Computed values

When antipolar orthorhombic (Pbca) Hf0.5Zr0.5O2 doped with 3.12 cat.% Ca, charge-compensated by oxygen vacancies on 1.56% of the O sites (lattice-matched to the polar phase's (111) plane under +2% biaxial strain, own minimum-energy orientation, cation disorder from a single Zr16Hf15CaO63 SQS) is calculated with r2SCAN meta-GGA (remark: not checked against measurements), the pseudocubic short-axis length is 5.091 angstrom, the intermediate edge length of the pseudocubic cell is 5.136 angstrom and the longest pseudocubic axis is 5.307 angstrom.
We ran r2SCAN meta-GGA on ZrO2 with the tetragonal P42/nmc structure (lattice-matched to the polar phase's (001) plane under +2% biaxial strain, in its own preferred orientation by energy) (remark: not checked against measurements; the tetragonal cell is distorted, and is tetragonal only on average) and found that its pseudocubic short-axis length is 5.155 angstrom, its intermediate edge length of the pseudocubic cell is 5.173 angstrom and its longest pseudocubic axis is 5.392 angstrom.
We ran DFT-LDA on dual cation-doped m-Hf0.5Zr0.5O2 (P21/c) with Al on 12.5% and Ge on 6.25% of cation sites and charge-compensating vacancies on 3.12% of O sites (no applied stress, one SQS realization with cell contents Hf13Zr13Al4Ge2O62) (remark: not checked against measurements) and found that its pseudocubic short-axis length is 5.032 angstrom, its intermediate edge length of the pseudocubic cell is 5.075 angstrom and its longest pseudocubic axis is 5.210 angstrom.
We ran HSE06 hybrid DFT on monoclinic (P21/c) HfO2 with Mg on 6.25% of the cation sites and compensating vacancies on 3.12% of the O sites (stress-free, one quasi-random Hf30Mg2O62 cell) (remark: not checked against measurements) and found that its pseudocubic short-axis length is 5.130 angstrom, its intermediate edge length of the pseudocubic cell is 5.150 angstrom and its longest pseudocubic axis is 5.292 angstrom.
We ran DFT-LDA on Pca2₁ Hf0.5Zr0.5O2 with 6.25% Ge on the cation sites (lattice-matched to the polar phase's (111) plane under +2% biaxial strain, own minimum-energy orientation, cation disorder from a single Hf15Zr15Ge2O64 SQS) (remark: not checked against measurements) and found that its pseudocubic short-axis length is 5.009 angstrom, its intermediate edge length of the pseudocubic cell is 5.025 angstrom and its longest pseudocubic axis is 5.265 angstrom.
When tetragonal (P42/nmc) Hf0.5Zr0.5O2 with Sb on 6.25% of the cation sites and compensating vacancies on 1.56% of the O sites (stress-free, one quasi-random Hf15Zr15Sb2O63 cell) is calculated with DFT-LDA (remark: not checked against measurements; the tetragonal cell is distorted, and is tetragonal only on average), the pseudocubic short-axis length is 5.042 angstrom, the intermediate edge length of the pseudocubic cell is 5.047 angstrom and the longest pseudocubic axis is 5.141 angstrom.
When non-polar orthorhombic (Pbcn) Hf0.5Zr0.5O2 with Ga on 6.25% of the cation sites and Ta on 6.25% of the cation sites (stress-free, one quasi-random Hf14Zr14Ga2Ta2O64 cell) is calculated with DFT (PBEsol) (remark: not checked against measurements), the pseudocubic short-axis length is 4.915 angstrom, the intermediate edge length of the pseudocubic cell is 5.166 angstrom and the longest pseudocubic axis is 5.665 angstrom.
We ran DFT (PBEsol) on the antipolar Pbca polymorph of HfO2 co-substituted with aluminum (3.12% of metal sites) and scandium (3.12% of metal sites) and compensated by oxygen vacancies (1.56% of oxygen sites) (no applied stress, one SQS realization with cell contents Hf30AlScO63) (remark: not checked against measurements) and found that its pseudocubic short-axis length is 4.988 angstrom, its intermediate edge length of the pseudocubic cell is 5.030 angstrom and its longest pseudocubic axis is 5.205 angstrom.